DFT results

We ran DFT (LDA) on HfScAu8Zn2 (P-1) and found that its average DOS within approximately ±0.4 eV of the Fermi level is 0.349 states/eV per atom. When MoTiGeC3 (P3m1, No. 156) (biaxial ε_∥ = -0.8%, (0001) plane) is calculated with DFT-HSE06, the average DOS within approximately ±0.4 eV of the Fermi level is 0.105 states/eV per atom, the ΔE vs. the undeformed cell is 2.112 meV atom⁻¹ and the mean in-plane stress σ_∥ (positive = tensile) is -3.369 GPa. When GaAlTa8Ge2 (P422, No. 89) (biaxially strained by +2.4% in the (001) plane, cell otherwise fixed) is calculated with DFT-HSE06, the average DOS within approximately ±0.4 eV of the Fermi level is 0.449 states/eV per atom, the ΔE vs. the undeformed cell is 28.87 meV atom⁻¹ and the mean in-plane stress σ_∥ (positive = tensile) is 10.84 GPa. When Nb3CuAu2Zn6 (Cmmm) (-3.6% uniaxial strain along [010], other dimensions held) is calculated with DFT-PBEsol, the average DOS within approximately ±0.4 eV of the Fermi level is 0.401 states/eV per atom and the uniaxial normal stress (compression negative) is -7.809 GPa. We ran TASK on Sn3STe3Se2 (P1, No. 1) and found that its average DOS within approximately ±0.4 eV of the Fermi level is 0.387 states/eV per atom. When Al9Mo2Ti (Fmmm, No. 69) is calculated with r2SCAN+rVV10, the average DOS within approximately ±0.4 eV of the Fermi level is 0.342 states/eV per atom. When Ba3Sc2ZrS7O2 (C2/m) is calculated with DFT-r2SCAN, the average DOS within approximately ±0.4 eV of the Fermi level is 0.479 states/eV per atom and the highest Γ-point phonon frequency of the simulation cell is 697.8 cm-1. We ran DFT-r2SCAN on Co4Mo3Mn (I4/mmm, No. 139) and found that its average DOS within approximately ±0.4 eV of the Fermi level is 0.836 states/eV per atom, its spin polarisation of the electronic states near the Fermi level is 10.23 % and its max. atomic spin moment m_s is 2.855 μB.